Simulation summary

bare W(110), (dimethylamino)trimethylsilane adsorbed, 1.13 nm² cell
functional: rev-vdW-DF2//r2SCAN+rVV10
remark: this method missed its lab check on desorption
molecular adsorption energy (negative if bound): -1.11 eV

AlMe3 adsorbed on Si0.5Ge0.5(100)-(2×1), with one H on each dimer atom, coverage 0.82 per nm², reacted: split into AlC2H6 (on Ge) and CH3 (on Si), 1 Al-C bond opened
functional: ωB97M-V//r2SCAN+rVV10
remark: not checked against measurements; one random arrangement of the alloy; counts from the monomer, though the vapour can be largely dimers; other products may be lower
reactive adsorption energy from the gas (negative if exothermic): -0.98 eV

gaseous BiMe2(SiMe3)
functional: PBE0-D3(BJ)
Bi-C distance (centre to ligand): 2.262 Å
Bi-Si distance (centre to ligand): 2.665 Å
intrinsic atomic orbital charge on the central Bi: 0.42 e
Bader charge on the central Bi: 0.55 e

gas-phase reaction NbHF4 → NbF3 + HF
functional: transition-state theory on r2SCAN-D4//PBE0-D3(BJ)
remark: not checked against measurements; the saddle lies below the separated products; a ground state's spin is unsure; the products need a change of spin
log10 of the high-pressure rate constant in s⁻¹ (200 °C): -12.8
log10 of the high-pressure rate constant in s⁻¹ (300 °C): -8.2
log10 of the high-pressure rate constant in s⁻¹ (400 °C): -4.9